DFT results

Cu [Fm-3m], Ru_Cu–S_Cu defect pair, separated by 2.30 Å, their lattice sites by 2.53 Å, 4 host atoms adjacent to both, 108-site supercell; DFT-r2SCAN; shortest sulfur-copper distance 2.54 Å; distance of the sulfur atom from its nominal lattice position 0.16 Å